Simulation summary

When the monoclinic RbK₂SnSb₃(010) surface (space group Cm, #8) (8.6 Å slab) is calculated with LDA (remark: doubtful: the gap is so narrow that the bands may be crossed or inverted), the calculated electronic band gap is 0.08 eV.

When the (001) surface of LaRhIn2 (space group Cmcm) (11.9 Å film) is calculated with r²SCAN, the DOS near E_F (about ±0.2 eV) is 0.626 states/eV per atom.